Computed values

ZnGeO3 (Pmma, No. 51) / r2SCAN / m_dh* 2.7 m₀ / valence-band effective DOS at 300 K 1.1e+20 cm⁻³ / energy separation between the two highest valence bands 0.07 eV
Zr5TiPd4 (P4/mmm, No. 123) / r2SCAN / shear modulus G 34.2 GPa / Young modulus 94.4 GPa / Poisson's ratio 0.38 / mass density 8.18 g cm⁻³ / bulk modulus 130 GPa / universal elastic anisotropy (A_U) 0.44
La3Pt4Ga2 (C2/m, No. 12) / r2SCAN / L* 75 / a* value 3 / CIE b* 5 / chroma (C*_ab) 6
HgMnGa4Se8 (C2, No. 5) / r²SCAN+rVV10 / magnitude of the Mn spin magnetic moment with spin-orbit coupling 4.29 Bohr magnetons
CrO(AsO4) (P21/c, No. 14) / r²SCAN+U+rVV10 / chromium site moment 0.88 Bohr magnetons
InTi2Cl8 (C2/m, No. 12) / r²SCAN+U+rVV10 / hole effective mass at 10 degrees from the crystallographic c direction 11 m₀ / m_h at 10° to the (100) plane normal 43 m₀
Cs2LiPS4 (Fddd) / r²SCAN+rVV10 shifted to the HSE06 gap / direct optical absorption onset E_onset at 1 μm⁻¹ 4.24 eV / computed excess of the optical onset over the energy gap 0.39 eV / direct optical absorption onset E_onset at 10 μm⁻¹ 5.09 eV / direct absorption coefficient at 589 nm 0.00 per μm / ideal PCE at 0.5 μm absorber thickness (direct transitions only) 0.0 %
ZrPt5Ga (P4/mmm) / r2SCAN / electronic density of states N(E_F) with SO coupling 0.32 per eV per atom
Sc3CrRu4 (P4/mmm) / r2SCAN / E_f -0.4 eV per atom
Sc6Mg2O (Fm-3m) / r2SCAN / shear modulus G 43.8 GPa / Young modulus 107 GPa / Poisson's ratio 0.23 / mass density 2.95 g cm⁻³ / bulk modulus 65.3 GPa / universal elastic anisotropy (A_U) 0.94
Sr3ZnSn2 (Pnma, No. 62) / r2SCAN / computed band gap E_g 0.0 eV
BaPdPtSb2 (I4/mmm, No. 139) / HSE06 / computed band gap E_g 0.0 eV
IrPt2Cu (R-3m, No. 166) / r2SCAN / bare conduction-electron plasma energy E_p 6.14 eV / minimum unscreened plasma energy over polarizations 4.35 eV / plasmonic FOM (−Re ε/Im ε) at 633 nm 0.87 / solar absorptance of an opaque sample 22 % / visible light transmission (VLT) through a 10 nm film 17 % / energy width ΔE of the hyperbolic window 0.00 eV
Ti4AsN2 (Cmcm, No. 63) / r2SCAN / magnitude of C_Q(N) 0.607 MHz / highest ν_NQR(N) 0.562 MHz
Sr2Pt3GaSn4 (P-4m2, No. 115) / r2SCAN / spectral reflectance R(λ) at 450 nm 43 % / spectral reflectance R(λ) at 550 nm 59 % / spectral reflectance R(λ) at 633 nm 63 % / spectral reflectance R(λ) at 650 nm 64 %
Pd3Sn2 (Ibam, No. 72) / r2SCAN / bare conduction-electron plasma energy E_p 4.80 eV / minimum unscreened plasma energy over polarizations 4.29 eV / lowest bulk plasmon energy 12.52 eV / plasmonic FOM (−Re ε/Im ε) at 633 nm 0.36 / solar absorptance of an opaque sample 33 % / visible light transmission (VLT) through a 10 nm film 25 %
CaPd2Sb (R-3m, No. 166) / r2SCAN / product of resistivity and electron mean free path along the least favourable axis 32.4 ×10⁻¹⁶ Ω m²
C7H3NO4Pb (P21/c, No. 14) / r²SCAN + spin-orbit coupling / magnitude of the valence-band spin splitting 0.00 meV / α (VB spin splitting) 0.00 eV Å / spin-orbit-induced spin splitting in the conduction band 0.00 meV / spin-splitting parameter α of the conduction band 0.00 eV Å
La6O8Se (R-3, No. 148) / r2SCAN / EFG V_zz (La) 13.0 ×10²¹ V/m² / (V_xx − V_yy)/V_zz at the La site 0.46 / magnitude of C_Q(La) 64.8 MHz / highest ν_NQR(La) 13.6 MHz / EFG V_zz (Se) -3.85 ×10²¹ V/m² / (V_xx − V_yy)/V_zz at the Se site 0.00
Ba2As (Cmc21, No. 36) / r²SCAN+rVV10 / electron mass parallel to the a-axis 0.33 m₀ / electron mass parallel to the c-axis 0.87 m₀ / electron m* (∥ b) 3.7 m₀
Ba3AsS (P21/m) / r²SCAN+rVV10 / elastic stiffness constant C44 6.6 GPa / elastic stiffness constant C55 15.1 GPa / elastic stiffness constant C66 27.3 GPa / elastic stiffness constant C15 1.1 GPa / elastic stiffness constant C25 -0.1 GPa / elastic stiffness constant C35 1.3 GPa
TaTe3 (Cmcm, No. 63) / r²SCAN+rVV10 / E_f -0.3 eV per atom
Cu6ZnIn (P-6m2, No. 187) / r2SCAN / computed band gap E_g 0.0 eV
C6H2N2S2 (P-1) / r²SCAN+rVV10 / m_e* 3.40 m₀